N-modified Mo(110) (7.2 N nm⁻² added to the bare surface), recoil ejection of N from the surface, outward normal impulse on an outermost nitrogen atom bound to the surface via 3 molybdenum neighbors, 0.84 nm² simulation cell at 0 K by r²SCAN molecular dynamics (remark: this method missed its lab check on differences between elements' cohesive energies; from the kinematics of one elastic head-on hit from behind, so not a sputtering threshold) => minimum incident He ion energy to reach the recoil threshold 9.56 eV, minimum incident Ne ion energy to reach the recoil threshold 6.83 eV, minimum incident Ar ion energy to reach the recoil threshold 8.59 eV, minimum incident Kr ion energy to reach the recoil threshold 13.5 eV, minimum incident Xe ion energy to reach the recoil threshold 19.0 eV, lowest primary electron energy able to impart the threshold recoil 40.6 keV
4H-SiC(0001), with one OH on each top Si atom, recoil ejection of H from the surface, kick along the outward normal to the H atom, which has 1 H-O bond to the surface and is outermost, 0.98 nm² cell at 0 K by r²SCAN molecular dynamics (remark: not checked against measurements; from the kinematics of one elastic head-on hit from behind, so not a sputtering threshold) => minimum incident He ion energy to reach the recoil threshold 9.42 eV, minimum incident Ne ion energy to reach the recoil threshold 33.4 eV, minimum incident Ar ion energy to reach the recoil threshold 63.1 eV, minimum incident Kr ion energy to reach the recoil threshold 129 eV, minimum incident Xe ion energy to reach the recoil threshold 200 eV, lowest primary electron energy able to impart the threshold recoil 2.78 keV